| Formula | System | Theory | Remark | Result |
|---|---|---|---|---|
| a free-standing (110) film of 3 cation layers cut from polar orthorhombic (Pca21) HfO2 | polar axis c, bare | LDA on r²SCAN+rVV10 geometries | not checked against measurements; it may have no barrier to the lower form; only metastable | surface energy (mean of both faces) 2.1 J/m2; E − E(bulk monoclinic P21/c) 1662.7 meV per cation; size of the vacuum-level shift from one face to the other 0.01 eV |
| slab model of the tetragonal Hf0.5Zr0.5O2 (110) surface (P42/nmc, free-standing, 6 cation layers) | 3.6 × 3.6 × 5.2 Å cell setting, Hf/Zr ordered in alternate layers, 1 O removed per 26 Å² of each surface and 2 F added per atom removed | r²SCAN on r²SCAN+rVV10 geometries | not checked against measurements; it may have no barrier to the lower form; only metastable | surface energy (mean of both faces, relative to the crystal and free HF and H2O at 0 K) 0.3 J/m2; energy with respect to the bulk monoclinic (P21/c) phase and isolated HF and H2O molecules at 0 K 183.7 meV per cation; reaction energy relative to the bare film per O replaced by 2 F, consuming HF and releasing H2O (negative if favorable) -2.725 eV; size of the vacuum-level shift from one face to the other 0.06 eV |
| substrate-free ZrO2 film with a thickness of 8 cation layers, cut parallel to the (001) plane of the polar Pca21 crystal | polarization along c, per 27 Å² cell: 2 H2O on each side, 1 H⁺ removed from the positive side and added to the negative side | PBEsol on r²SCAN+rVV10 geometries | not checked against measurements | surface energy (mean of both faces, relative to the crystal and free H2O at 0 K) -0.3 J/m2; E − E_ref (ref.: bulk monoclinic P21/c with isolated H2O at 0 K) -7.6 meV per cation; E_rel of the parent crystal (reference: bulk monoclinic P21/c) 52.3 meV per cation |
| 5-cation-layer brookite TiO2(001) slab in vacuum | indices in the a, b, c = 9.2, 5.4, 5.1 Å setting, adsorbate-free | r²SCAN+rVV10 | not checked against measurements | surface energy (mean of both faces) 1.4 J/m2; size of the vacuum-level shift from one face to the other 0.00 eV |